First-principles data

| Compound | Space group | Functional | Result |
|---|---|---|---|
| Co1 Mo12 Si3 | Pmmm, #47 | DFT-r2SCAN | EFG tensor eigenvalue Vzz for Co -3.07 ×10²¹ V/m²; asymmetry parameter of the electric field gradient at Co 0.75; abs(CQ) for Co 31.1 MHz; max. NQR freq. (Co) 6.28 MHz |
| Ir1 O6 Ta1 Zn1 | P4_2nm, #102 | DFT-r2SCAN | K0 212 GPa |
| Ag4 Se5 U1 | I4/m, #87 | DFT-HSE06 | calculated band gap Eg 0.00 eV |
| Ba3 Cu2 Rb2 S10 Sb2 | C2/m, #12 | DFT-HSE06 | calculated band gap Eg 2.32 eV |